Within RPBE on r²SCAN geometries, W migration by the vacancy mechanism in NbSi2 (P6222) (on Nb's site, paired with a vacancy of Nb) (remark: not checked against measurements) is found to have a solute-vacancy binding energy (positive if they attract) of 0.20 eV.
Within DFT (r2SCAN), rhodium diffusing by the vacancy mechanism in cubic RuTi (#221) (starting from Rh_Ti + V_Ti, lowest-energy pair with Rh moved to the Ru site) (remark: not checked against measurements; the host rearranges differently round the pair and the lone vacancy) is found to have a solute-vacancy binding energy (positive if they attract) of 0.05 eV.
Within DFT (r2SCAN), titanium diffusing by the vacancy mechanism in cubic Al2Pt (#225) (replacing aluminum, with an aluminum-site vacancy as its partner) (remark: not checked against measurements) is found to have a solute-vacancy binding energy (positive if they attract) of 0.13 eV.
Sodium diffusing by the vacancy mechanism in hexagonal AlCTa2 (#194) (replacing aluminum, with an aluminum-site vacancy as its partner) was studied in PBEsol on r²SCAN geometries (remark: not checked against measurements), where its solute-vacancy binding energy (positive if they attract) equals -0.11 eV.
Chromium diffusing by the vacancy mechanism in hexagonal NV (#187) (replacing vanadium, with a vanadium-site vacancy as its partner) was studied in RPBE on r²SCAN geometries (remark: not checked against measurements), where its solute-vacancy binding energy (positive if they attract) equals 0.04 eV.
Within RPBE on r²SCAN geometries, silver diffusing by the vacancy mechanism in hexagonal MoP (#187) (replacing phosphorus, with a phosphorus-site vacancy as its partner) (remark: not checked against measurements) is found to have a solute-vacancy binding energy (positive if they attract) of 0.06 eV.
Gallium diffusing by the vacancy mechanism in cubic CNb (#225) (replacing carbon, with a carbon-site vacancy as its partner) was studied in DFT (r2SCAN) (remark: not checked against measurements), where its solute-vacancy binding energy (positive if they attract) equals -0.03 eV.
Yttrium diffusing by the vacancy mechanism in trigonal Al3Ni2 (#164) (replacing nickel, with a nickel-site vacancy as its partner) was studied in DFT (r2SCAN) (remark: not checked against measurements; the host rearranges differently round the pair and the lone vacancy; in the lowest pair an atom of Al has filled the Ni vacancy and left its own site empty), where its solute-vacancy binding energy (positive if they attract) equals 1.72 eV.
Vanadium diffusing by the vacancy mechanism in cubic AlRu (#221) (from substitutional V on the Ru sublattice plus an Ru vacancy, the most stable pair having V on an Al site) was studied in PBEsol on r²SCAN geometries (remark: not checked against measurements; the host rearranges differently round the pair and the lone vacancy), where its solute-vacancy binding energy (positive if they attract) equals 0.57 eV.
Within optB86b-vdW on r²SCAN geometries, tin diffusing by the vacancy mechanism in hexagonal AlCTi2 (#194) (replacing aluminum, with an aluminum-site vacancy as its partner) (remark: not checked against measurements) is found to have a solute-vacancy binding energy (positive if they attract) of 0.13 eV.
Within PBEsol on r²SCAN geometries, zirconium diffusing by the vacancy mechanism in cubic Mo3Si (#223) (replacing molybdenum, with a molybdenum-site vacancy as its partner) (remark: not checked against measurements) is found to have a solute-vacancy binding energy (positive if they attract) of 0.59 eV.
Hafnium diffusing by the vacancy mechanism in tetragonal Al3Ru2 (#139) (replacing aluminum, with an aluminum-site vacancy as its partner) was studied in DFT (r2SCAN) (remark: not checked against measurements; a lower, disordered structure isn't counted), where its solute-vacancy binding energy (positive if they attract) equals 0.00 eV.